Simulation summary

When a (11-20)-oriented surface of GaB2P2Sb [No. 156] (d_slab = 7.2 Å) is calculated with r2SCAN+D4 (remark: doubtful: it includes the strain energy of another functional's geometry), the surface energy is 1.0 J/m².